1. hydroxylated monoclinic HfO2(-111) with terminal and bridging OH densities of 2.3 and 2.3 nm⁻² respectively, band of the O-H stretch of OH bonded to two Hf (3 modes per cell) at the reacting site before the step O-H* + O-Hf(OH)3* → (O)2Hf(OH)2* + H2O (earlier: HfCl4 binds at O-H and loses Cl as HCl, then H2O replaces the grafted group's Cl with OH, releasing HCl (three times)), 1.3 nm² surface cell: r2SCAN+rVV10 (remark: not checked against measurements) absolute IR intensity A per cell (E-field perpendicular to the surface) 5.6 km/mol
2. a-SiO2 surface at a coverage of 4.1 OH/nm², band of the symmetric Si-C stretch of CH3 bonded to Si (mixed with the motion of the slab's own bonds; symmetric Si-O stretch of O bonded to two Si; one mode per cell) at the reacting site after the step O-H* + SiMe3(NMe2) → O-SiMe2(NMe2)* + CH4, 1.5 nm² surface cell: rev-vdW-DF2 (remark: not checked against measurements; one small patch, and a learned potential made the glass; the product may have lower forms; less sure, as it couples to atoms that were held) absolute IR intensity A per cell (E-field perpendicular to the surface) 10 km/mol
3. otherwise H-passivated Si(001)-(2×1) surface, band of the rock of GeH3 bonded to Ge (2 modes per cell) at the reacting site before the step GeH3* → GeH* + H2(g) (at the two atoms of one dimer (Ge-GeH3 and Ge-H)), 2.4 nm² surface cell: rev-vdW-DF2 (remark: not checked against measurements) absolute IR intensity A per cell (E-field perpendicular to the surface) 1.1 km/mol
4. β-Si3N4(0001) with 6.0 NH2 and 6.0 NH per nm², band of the twist of NH2 bonded to Hf and Si (the highest in wavenumber of 3 such; one mode per cell) at the reacting site after the step N-H* + HfBr4 → N-HfBr3* + HBr, 1.5 nm² cell: rev-vdW-DF2 (remark: not checked against measurements; the product may have lower forms) absolute IR intensity A per cell (E-field perpendicular to the surface) 4.2 km/mol
5. GaAs(110), with one OH on each top Ga and one H on each top As, band of the bend of OH bonded to Ga (mixed with the rock of CH3 bonded to Si; the lower in wavenumber of 2 such; 2 modes per cell) at the reacting site after the step O-H* + SiMe3(NMe2) → O-SiMe3* + HNMe2, 1.4 nm² cell: rev-vdW-DF2 (remark: not checked against measurements; the product may have lower forms) absolute IR intensity A per cell (E-field perpendicular to the surface) 6.6 km/mol
6. a-InGaZnO4 surface at a coverage of 6.9 OH/nm², band of the O-H stretch of hydrogen-bonded OH bonded to Ga and In (one mode per cell) at the reacting site after the step O-SiH2(NEt2)* + H2O → O-SiH2(OH)* + HNEt2 (earlier: SiH2(NEt2)2 binds at O-H and loses NEt2 as HNEt2), 1.2 nm² surface cell: rev-vdW-DF2 (remark: not checked against measurements; one small patch, and a learned potential made the glass; the product may have lower forms) absolute IR intensity A per cell (E-field perpendicular to the surface) 12 km/mol
7. bare molybdenum (110) substrate, band of the rock of CH3 bonded to three Mo (the higher in wavenumber of 2 such; one mode per cell) at the reacting site after the step OMe* → O* + CH3* (earlier: OMe is adsorbed alone), 1.1 nm² surface cell: PBEsol (remark: not checked against measurements; the product may have lower forms) absolute IR intensity A per cell (E-field perpendicular to the surface) 0.0 km/mol
8. hydroxylated α-Al2O3(0001) slab bearing 15.3 bridging OH per square nanometer of surface, band of the Al-O stretch of OH bonded to two Al (one mode per cell) at the reacting site after the step O-H* + SiMe3Cl → O-SiMe3* + HCl, 1.4 nm² surface cell: PBEsol (remark: not checked against measurements; the product may have lower forms; less sure, as it couples to atoms that were held; rough, from few k-points) IR intensity per cell summed over both in-plane directions 270 km/mol
9. bare iridium (111) substrate, band of the C-C stretch of CH bonded to two C and Ru (the lower in wavenumber of 2 such; one mode per cell) at the reacting site after the step RuCp2 → Ru(C5H5)* + C5H5*, 1.0 nm² surface cell: r2SCAN+rVV10 (remark: not checked against measurements; the product may have lower forms) absolute IR intensity A per cell (E-field perpendicular to the surface) 5.1 km/mol
10. bare Ru(0001), band of the symmetric N-H stretch of NH2 bonded to N and Ru (one mode per cell) at the reacting site after the step N2H4 → NHNH2* + H* (N2H4 dissociates at a bond to H), 1.0 nm² cell: r2SCAN+rVV10 (remark: not checked against measurements; the product may have lower forms) absolute IR intensity A per cell (E-field perpendicular to the surface) 0.6 km/mol